{"formula": "CrB-type HfAl", "sg": "Cmcm, orthorhombic", "case": "temperature: 300, mass of: Al, mass: 90.0", "xc": "Boltzmann equation in r2SCAN, with Al's mass set to 90", "remark": "without scattering by electrons; metallic, and in good metals electrons carry most of the heat; the lattice part leaves out scattering by electrons, so may be too high", "r2SCAN lattice thermal conductivity κ_lat in the b direction at 300 K from the Boltzmann transport equation with one element's mass altered [W m⁻¹ K⁻¹]": 5.77, "κph ∥ c (300 K, phonon BTE, DFT-r2SCAN, modified mass for one element) [W m⁻¹ K⁻¹]": 12.63}